| Crystal | Symmetry | System | Functional | Remark | Result |
|---|---|---|---|---|---|
| rammelsbergite (NiAs2) | - | - | r²SCAN | doubtful: two programs disagree under PBEsol | ⟨ρλ⟩ (orientational average) 16.80 10⁻¹⁶ Ω m² |
| NbRu2Al | Fm-3m | - | HISS | - | frequency of the lowest Γ-point optical mode (negative values denote imaginary frequencies) 223.8 cm⁻¹ |
| Zn4SSeTe2 | R3m, no. 160 | - | r²SCAN | - | heat of formation -0.7 eV atom⁻¹ |
| Al2GaIn2P5 | R3m, no. 160 | under an applied pressure of 1 GPa | GGA-PBEsol | - | mean atomic volume 22 Å³/atom |
| SnMgSi2Sb4 | I-4, no. 82 | - | DFT-LDA | doubtful: it relaxed to a cell whose proportions differ from the given one's by over 8% | density of states within about 0.2 eV of the Fermi energy 0.303 states/eV per atom |
| AlRuZr4C2 | P-6m2, no. 187 | - | r2SCAN+SOC | - | theoretical band gap 0.0 eV |
| half-Heusler IrTiSb | F-43m, no. 216 | under an applied pressure of 2 GPa | r²SCAN | - | mean atomic volume 19 Å³/atom |
| Zn3CdO4 | R-3m, no. 166 | - | PBEsol+U | - | average electron effective mass 0.16 mₑ |